First-principles data

With LDA on r2SCAN+rVV10 geometries, we obtain for a free-standing (-111) slab of monoclinic (P21/c) Hf0.5Zr0.5O2 with 6 cation layers (Hf and Zr in alternate planes, with 2 H2O taken up on each face, doped with 2 Gd for Hf and 1 O vacancy per 44 Å² cell, dopants in the second cation layer at the face with the higher vacuum level before doping) (remark: the same calculation in r2SCAN+rVV10 missed its lab check) a segregation energy from the film's middle (negative if favorable) of -0.277 eV per Gd.